| Formula | Case | Theory | Remark | Result |
|---|---|---|---|---|
| amorphous In-Ga-Zn oxide (In:Ga:Zn = 4:1:1) | O atom (bonded to 2 In and 1 Ga; 3.70 Å from the defect) at an O vacancy holding one H (charge -1; as H on metal; the missing O was bonded to 4 In; nearest metals In at 1.8 Å, In at 2.0 Å, In at 2.6 Å, In at 2.8 Å and In at 3.4 Å) | DFT (r2SCAN) | such values missed their lab check; a learned potential made the glass; it may ionize in a larger cell; metals trap two of the electrons, and in HSE06 such forms are almost never as stable as charge +1 | quadrupole coupling C_Q of ¹⁷O 5.02 MHz; field-gradient asymmetry η 0.26 |
| amorphous In-Ga-Zn oxide (In:Ga:Zn = 5:1:3) | O atom (bonded to 3 In and 1 Zn at 1.94 to 2.23 Å), defect-free, quenched sample 4 | LAK on r²SCAN geometries | such values missed their lab check; a learned potential made the glass | quadrupole coupling C_Q of ¹⁷O -1.99 MHz |
| melt-quenched amorphous InGaZnO4 (quench rate 3 K/ps) | O atom (bonded to 2 Ga and 1 Zn; 3.41 Å from the defect) at an O vacancy holding one H (charge +1; as H on metal; the missing O was bonded to 2 In, 1 Ga and 1 Zn; nearest metals In at 2.1 Å, Zn at 2.2 Å, Ga at 2.2 Å, In at 2.8 Å and Ga at 3.3 Å) | DFT (r2SCAN) | such values missed their lab check; a learned potential made the glass; includes a lasting rearrangement of the glass | quadrupole coupling C_Q of ¹⁷O -5.09 MHz; field-gradient asymmetry η 0.68 |
| amorphous In-Ga-Zn oxide (In:Ga:Zn = 1:1:2) | O atom (bonded to 1 In and 2 Ga at 1.80 to 2.16 Å), defect-free, quenched sample 3 | LAK on r²SCAN geometries | such values missed their lab check; a learned potential made the glass | quadrupole coupling C_Q of ¹⁷O 4.24 MHz |
| amorphous In-Ga-Zn oxide (In:Ga:Zn = 3:1:1) | O atom (bonded to 3 In; 2.44 Å from the defect) at an O vacancy (charge 0; the missing O was bonded to 3 In; nearest metals In at 1.7 Å, In at 2.0 Å, In at 2.6 Å, Zn at 3.3 Å and In at 3.6 Å) | HSE06 on r²SCAN geometries | such values missed their lab check; a learned potential made the glass | quadrupole coupling C_Q of ¹⁷O 5.36 MHz |
| amorphous In-Ga oxide (In:Ga = 1:1) | O atom (bonded to 1 In and 2 Ga; to 2 In and 1 Ga without the defect; 3.04 Å from the defect) at an O vacancy (charge +2; the missing O was bonded to 1 In and 2 Ga; nearest metals Ga at 1.9 Å, In at 2.5 Å, Ga at 2.7 Å, In at 3.4 Å and Ga at 3.5 Å) | HSE06 on r²SCAN geometries | such values missed their lab check; a learned potential made the glass; includes a lasting rearrangement of the glass; the sign means little, as η is near 1 | quadrupole coupling C_Q of ¹⁷O 3.73 MHz |
| indium zinc oxide (amorphous, 1 In per 1 Zn) | O atom (bonded to 4 Zn; 2.42 Å from the defect) at interstitial H (charge -1; as H on metal; nearest metals In at 1.8 Å, Zn at 1.9 Å, In at 2.5 Å, In at 2.8 Å and Zn at 2.8 Å) | DFT (r2SCAN) | such values missed their lab check; a learned potential made the glass; usually not the lowest form at this charge | quadrupole coupling C_Q of ¹⁷O 2.63 MHz; field-gradient asymmetry η 0.52 |
| amorphous In-Zn oxide (In:Zn = 2:1) | O atom (bonded to 1 In and 3 Zn at 1.97 to 2.06 Å), defect-free, quenched sample 1 | r²SCAN with semicore states | such values missed their lab check; a learned potential made the glass; the sign means little, as η is near 1 | quadrupole coupling C_Q of ¹⁷O -0.86 MHz |